First-principles data

According to r2SCAN, Pt2CuGa in I4/mmm has a ρλ figure of merit for basal-plane transport of 13.14 10⁻¹⁶ Ω m² and a ρ0 × λ (∥ c) of 7.485 10⁻¹⁶ Ω m².
At the r2SCAN level, Hf2 Ir1 Ta1 in P4/mmm (in the Hf2TaNi lattice) shows a ρλ figure of merit for basal-plane transport of 7.418 10⁻¹⁶ Ω m² and a ρ0 × λ (∥ c) of 18.73 10⁻¹⁶ Ω m².